Calculated properties

Within HSE06 band edges on the r²SCAN+rVV10 line-up, a shorted KNbO3-based FeCAP (P4mm phase, (001) orientation) with Pt(001) electrodes (thickness 16 cation planes, terminated by NbO2 at the lower and KO at the upper interface, face-centered cubic platinum strained to match the film, abrupt junctions, single domain, P spontaneously reversed to point to the top electrode) (remark: this method missed its lab check; a band edge is near the Fermi level in r2SCAN+rVV10, so carriers may spill into the film) is found to have an electron barrier (interface that the polarization points away from) of 0.26 eV, an electron barrier (interface that the polarization points toward) of 0.34 eV, a hole barrier (interface that the polarization points away from) of 2.65 eV and a hole barrier (interface that the polarization points toward) of 2.58 eV.

a shorted VN/PbTiO3/VN ferroelectric capacitor (tetragonal P4mm film, all layers (001)-oriented) (16 cation planes thick, ending in TiO2 below and PbO above, rock-salt VN strained to fit the film, abrupt single-domain model, polarized away from the top interface) was studied in HSE06 band edges on the r²SCAN+rVV10 line-up (remark: this method missed its lab check; the electrode is strained by up to 5.3%; sensitive to the k-mesh; carriers spilled into the film in r2SCAN+rVV10, so barriers and fields reflect a pinned band edge, not the interface), where its electron barrier (interface that the polarization points away from) equals 0.31 eV, its electron barrier (interface that the polarization points toward) equals 0.25 eV, its hole barrier (interface that the polarization points away from) equals 2.60 eV and its hole barrier (interface that the polarization points toward) equals 2.66 eV.